DFT results

With MS0, we obtain for Sc4Co (I4/m) (+0.5% biaxial strain in the (100) plane) a density of states within about 0.2 eV of the Fermi energy of 1.101 states/eV per atom.
With DFT (r2SCAN), we obtain for PtV (#65) an E_form of -0.57 eV/atom.
With PET-OMAD-S (machine-learned potential), we obtain for AuCdCuGeTe4 (#82) a wavenumber of the lowest-lying optical phonon at the Brillouin zone centre (negative if imaginary) of 27.46 1/cm.
Calculations on L12 Pt3Pb (Pm-3m) with HISS yield a density of states within about 0.2 eV of the Fermi energy of 0.215 states/eV per atom and a mean magnitude of the group velocity on the Fermi surface of 3.719 10⁵ m/s.
With DFT-PBEsol, we obtain for HfS6V3 (#148) an atomic volume of 18.3 Å³ per atom.
With HSEsol, we obtain for Ga2Se2Te (#109) (uniaxial strain ∥ [001]: -1%) a computed energy band gap of 2.50 eV.
Calculations on CuBSSe (Cc) with PBEsol+U yield a computed minimum direct band gap of 1.823 eV.
With DFT-PBEsol, we obtain for Br5CaClMgTl2 (#1) a D_calc of 5.005 g/cm3, a mean nearest-neighbour distance of 2.741 Å, a lattice parameter a of 7.317 Å, a b of 7.412 Å, a unit cell dimension c of 7.572 Å and a mean Cl–neighbor distance (2 nearest neighbors) of 2.576 Å.
Calculations on HfPd5Zn (#123) with DFT (r2SCAN) yield a D_calc of 11.47 g/cm3, a mean nearest-neighbour distance of 2.605 Å, a lattice parameter a of 4.033 Å, a unit cell dimension c of 6.905 Å and a mean bond length between the Hf site and its 12 nearest neighbours of 2.807 Å.
With DFT-PBEsol, we obtain for AlAuF6 (#148) an E_form of -2.07 eV/atom.
With DFT (LDA), we obtain for RbAlSbH (P3m1) an E_form of -0.43 eV/atom.
Calculations on CdCl2I4IrRb (#5) with DFT-PBEsol yield a K_0 of 14 GPa.
Calculations on Zr3S3Se2Te (Cm) with r2SCAN+D3(BJ) yield a shortest Se–neighbor distance in the first coordination shell of 2.662 Å and a distance from Se to its farthest first-shell neighbor of 2.717 Å.
Calculations on InNY3 (#221) (under biaxial strain of +1.5% in the (001) plane) with DFT-PBEsol yield a computed energy band gap of 0.00 eV.
With DFT (r2SCAN), we obtain for HfTiSi2 (Amm2) a D_calc of 7.373 g/cm3, a mean nearest-neighbour distance of 2.513 Å, a lattice parameter a of 3.658 Å, a b of 3.624 Å, a unit cell dimension c of 9.600 Å and a mean bond length between the Hf site and its 7 nearest neighbours of 2.700 Å.
With PET-OMAD-S (machine-learned potential), we obtain for CoNiZr2 (#11) (under 4 GPa pressure) a wavenumber of the lowest-lying optical phonon at the Brillouin zone centre (negative if imaginary) of 108.3 1/cm.